Task: estimate the HSE12 result for a sheet of HBiSe2O6 (space group Cmc21) (1 layer) (remark: doubtful).
Answer: ionization energy 7.68 eV

Task: estimate the r2SCAN result for Rh substituting for Cu (next to 6 Ag and 6 Cu) in Ag3Cu2Al2 (space group R3m) (1 in 8).
Answer: substitution energy E_sub 0.09 eV

Task: estimate the MACE-MPA-0 (machine-learned potential) result for Pd6InBi2 (space group P-62m, No. 189).
Answer: mean atomic volume 18.4 A^3/atom

Task: estimate the LDA result for the (110) surface plane of TiV2Mo (space group Fm-3m, No. 225) (4.3 Å film).
Answer: work function Φ 4.00 eV

Q: What does PBEsol give for Cd substituting for Ir (site 1 of 2) in FeIr3 (space group P4/mmm) (1 in 24)?
A: The D(E) averaged from about 0.4 eV below to about 0.4 eV above E_F is 1.053 states/eV per atom, the net spin magnetization integrated over the cell is 0.001 Bohr magnetons and the maximum atom-resolved spin moment is 2.438 Bohr magnetons.

Task: estimate the rVV10 result for a neutral Se vacancy (site 2 of 4) in InBi4Se7 (space group P-3m1) (36-atom cell).
Answer: D(E) averaged from about 0.4 eV below to about 0.4 eV above E_F 0.210 states/eV per atom

Task: estimate the PBEsol result for Ta2VPd9 (space group P4/mmm, No. 123) (remark: not the ground state).
Answer: a 3.901 Å and lattice parameter c 11.68 Å

Task: estimate the PBEsol+DMFT result for the (001) surface plane of TaNbGe (space group Pnma, No. 62) (8.4 Å film).
Answer: calculated band-gap energy 0.00 eV

Q: What does PBEsol give for V4N2PAs (space group P-6m2, No. 187)?
A: The mean atomic volume is 11.0 A^3/atom.

Task: estimate the r2SCAN result for Nb2GaB (space group P63/mmc, No. 194).
Answer: D(E) averaged from about 0.4 eV below to about 0.4 eV above E_F 0.285 states/eV per atom

Task: estimate the r2SCAN result for the (0001) surface plane of Mo3InS3 (space group P63/m, No. 176) (4.4 Å film).
Answer: specific surface energy 0.90 J/m^2

Task: estimate the PBEsol result for a (100) film of SrAu5Zn (about 11 Å thick, with Pt for the outermost Au).
Answer: work function Φ 4.83 eV

Task: estimate the HSE06 result for a neutral S-on-Se antisite in K2Li2SSe (space group P4mm) (24-atom cell).
Answer: calculated width of the largest electronic gap close to E_F 3.806 eV and calculated gap between the highest occupied and lowest unoccupied levels 3.806 eV

Task: estimate the MACE-MPA-0 (machine-learned potential) result for SnSiO4 (space group P63mc).
Answer: maximum zone-centre phonon frequency ω_max of the modelled cell 1084 cm-1

Task: estimate the HSE06 result for Ca3Y (space group P4/nmm, No. 129) (remark: doubtful: it includes the strain energy of another functional's geometry).
Answer: formation energy 0.03 eV/atom

Task: estimate the r2SCAN result for Sr2LuWO6 (space group C2/m, No. 12).
Answer: a 9.938 Å, cell parameter along the b axis 5.763 Å and lattice parameter c 5.810 Å

Task: estimate the rev-vdW-DF2 result for ScAlCl6 (space group R3, No. 146).
Answer: mean atomic volume 23.7 A^3/atom

Q: What does WC give for the (0001) surface of YBiO3 (space group R-3) (9.8 Å film)?
A: The EA is 3.91 eV.

Task: estimate the HSE06 result for the (11-20) surface plane of AgMnSe2 (space group R3m, No. 160) (7.3 Å film) (remark: not the ground state).
Answer: calculated band-gap energy 0.18 eV

Q: What does MS1 give for a neutral Sb-on-Te antisite (site 8 of 9) in a sheet of Sc2Bi2Sb2Te9 (30-atom cell) (remark: doubtful)?
A: The work function Φ is 5.24 eV.

Task: estimate the HISS result for the (110) surface plane of Pd5Zn4Al (space group P4/mmm, No. 123) (8.6 Å film).
Answer: work function Φ 4.73 eV

Q: What does r2SCAN give for Co at the Ir position in IrRh7 (space group Fm-3m, No. 225) (1 in 4) (remark: doubtful)?
A: The net spin magnetization integrated over the cell is 2.146 Bohr magnetons.

Q: What does HSE06 give for the (10-10) surface plane of Cs2BiF6 (space group P-3m1, No. 164) (11.2 Å film) (remark: doubtful: the average over energy may be far from the value at the Fermi level itself, and can even change the other way)?
A: The D(E) averaged from about 0.2 eV below to about 0.2 eV above E_F is 0.520 states/eV per atom.

Task: estimate the PBEsol result for the (100) surface plane of LaNiRuGe2 (space group I-4m2, No. 119) (12.2 Å film).
Answer: D(E) averaged from about 0.2 eV below to about 0.2 eV above E_F 0.508 states/eV per atom

Q: What does rVV10 give for a neutral Lu vacancy (5-fold site) in Lu4B3C4 (space group P2/m) (44-atom cell)?
A: The D(E) averaged from about 0.4 eV below to about 0.4 eV above E_F is 0.240 states/eV per atom.

Task: estimate the PBEsol+DMFT result for Mo3RuCN (space group C2, No. 5).
Answer: calculated band-gap energy 0.00 eV

Task: estimate the PBEsol result for the (0001) surface plane of C40 NbSi2 (space group P6222, No. 180) (6.6 Å film).
Answer: work function Φ 4.14 eV
When NbSi2 (P6222) is measured, the work function is 4.19 eV (298 K).

Task: estimate the LDA result for the (010) surface plane of RuB (space group Immm, No. 71) (12.3 Å film).
Answer: D(E) averaged from about 0.2 eV below to about 0.2 eV above E_F 0.513 states/eV per atom

Task: estimate the PET-OMat-S (machine-learned potential) result for SrPtZn (space group P-62m).
Answer: shear modulus (VRH average) 20.12 GPa, Young's modulus (Voigt–Reuss–Hill average) 54.25 GPa, c11 71.21 GPa, c12 50.04 GPa, c13 51.00 GPa and c33 93.95 GPa

Task: estimate the vdW-DF3-opt1 result for Li at the Ag position in Mg2Sc3Ag (space group P4/mmm, No. 123) (25% Li).
Answer: D(E) averaged from about 0.4 eV below to about 0.4 eV above E_F 1.135 states/eV per atom

Q: What does HSE06 give for the (110) surface plane of TaPt2 (space group I4/mmm, No. 139) (11.9 Å film)?
A: The D(E) averaged from about 0.2 eV below to about 0.2 eV above E_F is 0.371 states/eV per atom.

Q: What does r2SCAN give for Sn at the Si position (site 2 of 7) in Ge7Si7C2 (space group P1, No. 1) (1 in 14)?
A: The substitution energy E_sub is 0.78 eV.